DFT results

At the DD-PBE0 on HSE06 geometries level, the point defect Y$_{La}$ in hexagonal lanthanum sesquioxide (No. 164) (+1 charge state, S = 1/2, symmetry close to C1) shows a N↑ − N↓ summed over all La atoms of -0.01 electrons, a N↑ − N↓ summed over all O atoms of 1.02 electrons and a N↑ − N↓ summed over all Y atoms of 0.00 electrons.